First-principles data

compound; symmetry; theory; remark; result
RaMnO2; P3121; r2SCAN meta-GGA; -; average manganese spin moment with its induced spin polarisation included 4.82 μ_B
EuNiIn2; Cmcm; r2SCAN+U; -; average europium spin moment with its induced spin polarisation included 7.21 μ_B
Sc6BBi2; Fm-3m; r2SCAN meta-GGA; -; average scandium spin moment with its induced spin polarisation included 0.72 μ_B
Sr2FeO3; Immm; r2SCAN meta-GGA; -; average iron spin moment with its induced spin polarisation included 3.9 μ_B
CrGeSe3; P21/m; r2SCAN meta-GGA; -; average chromium spin moment with its induced spin polarisation included 2.84 μ_B
Fr2KCu2Cl6; C2/m; r2SCAN meta-GGA; -; average copper spin moment with its induced spin polarisation included 0.50 μ_B
Y4Bi3; I-43d; r2SCAN meta-GGA; -; average yttrium spin moment with its induced spin polarisation included 0.73 μ_B
In2VO5; Cmcm; r2SCAN+U; -; average vanadium spin moment with its induced spin polarisation included 1 μ_B
SrCa2IrO6; P21/c; r2SCAN meta-GGA; -; average iridium spin moment with its induced spin polarisation included 2.89 μ_B
MgFeRhO4; P4122; r2SCAN+U; -; average iron spin moment with its induced spin polarisation included 5 μ_B
MnTaO5; Pnma; r2SCAN+U; -; average manganese spin moment with its induced spin polarisation included 2 μ_B
LaCoN; P42/mmc; r2SCAN meta-GGA; With all its spins parallel, the crystal lies 7.9 meV per spin above this order in r2SCAN, which is far more than in the model. So its spins don't follow the model, and none of these values can be relied on; average cobalt spin moment with its induced spin polarisation included 1.18 μ_B
Ac2TcO6; P21/c; r2SCAN meta-GGA; -; average technetium spin moment with its induced spin polarisation included 1 μ_B
MgAlCrO4; Imma; r2SCAN+U; -; average chromium spin moment with its induced spin polarisation included 3 μ_B
Cs3RuCl6; C2/m; r2SCAN+rVV10; -; average ruthenium spin moment with its induced spin polarisation included 1 μ_B
NbMnAs; Pnma; r2SCAN meta-GGA; -; average manganese spin moment with its induced spin polarisation included 2.71 μ_B
GdFeO3-type TmVO3; -; r2SCAN meta-GGA; -; average vanadium spin moment with its induced spin polarisation included 1.9 μ_B
K2RuCl2F4; C2/m; r2SCAN meta-GGA; -; average ruthenium spin moment with its induced spin polarisation included 2 μ_B
Ba3GdRu2O9; P63/mmc; r2SCAN meta-GGA; -; "average gadolinium spin moment with its induced spin polarisation included 6.95 μ_B; average ruthenium spin moment with its induced spin polarisation included 2.43 μ_B"
BaTiF5; C2/c; r2SCAN+U; -; average titanium spin moment with its induced spin polarisation included 1 μ_B
CsAg2CrCl8; P-1; r2SCAN+U+rVV10; -; "average silver spin moment with its induced spin polarisation included 1 μ_B; average chromium spin moment with its induced spin polarisation included 3 μ_B"
SrMnAsO6; P312; r2SCAN meta-GGA; -; average manganese spin moment with its induced spin polarisation included 1.99 μ_B
Sr2CuCrO3S; P4/nmm; r2SCAN meta-GGA; -; average chromium spin moment with its induced spin polarisation included 3 μ_B
CaZnFe(AsO4)2(O2); P-1; r2SCAN+U; -; average iron spin moment with its induced spin polarisation included 4 μ_B